Computed values

intermetallic Mn2Cu (space group Fmmm, no. 69)
functional: r2SCAN
bulk modulus: 97 GPa

(120)-oriented BeCN2 surface (space group Pna21, no. 33)
functional: r2SCAN
surface energy: 1.57 J/m2

Fe8Ge (space group I4/mmm)
functional: r2SCAN
calculated band gap: 0.00 eV

Ag3GaSiO5 (space group P3)
functional: r2SCAN
density: 4.27 g/cm³
energy above competing phases: 178 meV/atom
cohesive energy: 4.38 eV/atom